DFT results

Q: What does r2SCAN meta-GGA give for the (110) surface of TiTc2Si (Fm-3m)?
A: The surface energy γ is 2.3 J/m^2.

Q: What does r2SCAN meta-GGA give for RbZr3CoP2S2 (R-3m)?
A: The rigidity modulus is 55 GPa and the E is 139 GPa.

Task: estimate the r²SCAN+U result for CaBi2O4 (C2/m).
Answer: rigidity modulus 16 GPa and E 40 GPa

Task: estimate the r²SCAN+rVV10 result for the Nb3S4 (11-20) surface (P63/m).
Answer: surface energy γ 1.1 J/m^2